When thermal ALD of NiSi on Ni/Si-terminated NiSi(111) from NiCl2, then SiH3Cl (doses: 10 Pa for 2 s then 100 Pa for 10 s, with 5 s purges) is calculated with a mean-field microkinetic model on rev-vdW-DF2 (worse than guessing on published processes) (remark: this model missed its lab check; growth from the precursor alone may be false; some by-products' volatility is assumed; by-products leave only because the model's crowding weakens their binding; unlimited, CVD-like growth from an endless supply of gas, off the film's composition, with solid NiCl2 favoured; growth may be false, as a reactant would probably just condense), the net Ni growth per cycle (200 °C) is 0.96 atoms/nm² and the net Si growth per cycle (200 °C) is 0.0068 atoms/nm². We ran a mean-field microkinetic model on rev-vdW-DF2 (worse than guessing on published processes) on thermal ALD of NiSi2 on Si-terminated NiSi2(111) from NiCl2, then Si2H6 (doses: 10 Pa for 2 s then 100 Pa for 10 s, with 5 s purges) (remark: this model missed its lab check; growth from the precursor alone may be false; some by-products' volatility is assumed; saturation is unsure, as dense layers rebuild the surface; unlimited, CVD-like growth from an endless supply of gas; the amount may depend on the film's assumed reach) and found that its net Ni growth per cycle (400 °C) is 44 atoms/nm² and its net Si growth per cycle (400 °C) is 87 atoms/nm².